Simulation summary

Q: What does PET-OMat-S (machine-learned potential) give for WNbC2 (space group P4/mmm) (on the lattice of TaNbC2)?
A: The G_VRH is 147.6 GPa, the VRH-averaged elastic modulus E is 373.9 GPa, the elastic stiffness coefficient c11 is 458.7 GPa, the elastic stiffness coefficient c12 is 215.3 GPa, the elastic stiffness coefficient c13 is 133.3 GPa and the elastic stiffness coefficient c33 is 523.7 GPa.

Q: What does SevenNet-l3i5 (machine-learned potential) give for trigonal Al₄HfC₄ (space group P3̄m1, no. 164)?
A: The G_VRH is 118.5 GPa, the VRH-averaged elastic modulus E is 290.1 GPa, the elastic stiffness coefficient c11 is 349.8 GPa, the elastic stiffness coefficient c12 is 122.7 GPa, the elastic stiffness coefficient c13 is 72.54 GPa and the elastic stiffness coefficient c33 is 345.3 GPa.